Simulation summary

formula, space group, system, method, compression modulus [GPa], lab value
CrZnAl₂, I4/mmm, spin-restricted, r2SCAN, 141, -
ReAl, P4/nmm, -, r2SCAN, 238, -
Zr2CoRu5B2, P4/mbm, -, r2SCAN, 249, -
antiperovskite La₃SnN, -, -, r2SCAN, 75, -
TlCdI2Cl, Cmcm, no spin, r2SCAN, 20, -
lithium hydride, F-43m, -, PBE, 27, "LiH (Fm-3m): bulk modulus 31.5 GPa (single crystal, 298 K, 7Li isotope, adiabatic)"
YCoAl2, Cmcm, -, r2SCAN, 95, -
TlAgCdSe2, I-4m2, -, r²SCAN+rVV10, 38, -
MnPt₂Zn, P4/mmm, -, r2SCAN, 185, -
ScHf2Hg2, I4/mmm, -, r2SCAN, 105, -
Re₂OsC, P-6m2, -, r2SCAN, 423, -
Co₂VO₄, P4₁, -, r²SCAN+U, 177, -